Computed values

According to rev-vdW-DF2, the band of the bend of OH bonded to In and Zn (the higher in wavenumber of 2 such; one mode per cell) at the reacting site before the step O-H* + AlMe3 → O-AlMe2* + CH4 on amorphous InGaZnO$_4$ with 6.9 OH/nm² (cell covering 1.2 square nanometres) (remark: such values missed their lab check in r2SCAN+rVV10; one small patch, and a learned potential made the glass) has a harmonic vibrational wavenumber ν̃ of 887 cm^-1.
At the HSE06 at r2SCAN's lattice level, Be on Zr's site in monoclinic ZrO2 [P21/c] (charge -2, C1 symmetry, local vibrational mode: the 2nd highest of 2) (remark: its lab check passed, but had no case like this; may lie within the host's longitudinal optical band) shows an ω$_{harm}$ of 866 cm^-1.